{"formula": "tetragonal ZrHf2N", "sg": "P4/nmm, #129", "xc": "vdW-DF2", "density of states within about 0.2 eV of the Fermi level [states/eV per atom]": 0.761}